DFT results

At the r2SCAN+rVV10 level, cubic antiperovskite Ca3BiN shows a formation energy of -1.25 eV atom⁻¹. When LaMg (Pm-3m) is measured, the formation enthalpy is -24.3 kJ/mol (298 K). At the DFT (r2SCAN) level, B2 LaMg shows a formation energy of -0.12 eV atom⁻¹. According to r2SCAN+U, MnVO3(AsO4) in P1 has a formation energy of -1.79 eV atom⁻¹. At the r2SCAN+U level, HgCrF6 in R-3 shows a formation energy of -2.26 eV atom⁻¹. According to DFT (r2SCAN), TlReO4 in I41/amd has a formation energy of -1.63 eV atom⁻¹. At the r2SCAN+D4 level, BiRhS in P213 shows a formation energy of -0.52 eV atom⁻¹. At the r2SCAN+rVV10 level, magnesium indium telluride in R-3m shows a formation energy of -0.59 eV atom⁻¹. According to r2SCAN+rVV10, NaMoO2(IO4) in P21212 has a formation energy of -1.47 eV atom⁻¹. At the DFT (PBE) level, Y8As3I8 in R-3m shows a formation energy of -1.37 eV atom⁻¹. At the DFT (PBE) level, Fe2Cr3S6 in P31m shows a formation energy of -0.50 eV atom⁻¹. At the DFT (PBE) level, NaY2CoO6 in P21/c shows a formation energy of -2.25 eV atom⁻¹. According to r2SCAN+rVV10, BaSi2S5 in C2 has a formation energy of -1.27 eV atom⁻¹.